Simulation summary

When a substitutional Pt impurity at the Ga site in GaAs (charge 0, spin 3/2, about Td symmetry) is calculated with PBEsol on HSE06 geometries (remark: the ground state is unsure), the sum of As atomic spin populations is 1.64 electrons, the sum of Ga atomic spin populations is 0.56 electrons and the sum of Pt atomic spin populations is 0.81 electrons.